First-principles data

Compound  Space group  Theory  Remark  Mixing energy relative to Cs2SiS3 and Cs2GeS3 in the C2/m structure [meV per atom]
Cs4SiGeS6  Cm  hybrid DFT (HSE06)  doubtful: it includes the strain energy of another functional's geometry  0.584